Q: What does HSE06 give for the neutral Cu vacancy in CuTiGe (P6₃mc, No. 186) (36-atom supercell)?
A: The near-Fermi-level density of states (DOS, window half-width ≈ 0.4 eV) is 0.299 states/eV per atom.

Task: estimate the PBEsol result for the (010) surface of YO2 (C2/m) (3.7 Å film).
Answer: E_vac − E_VBM 4.65 eV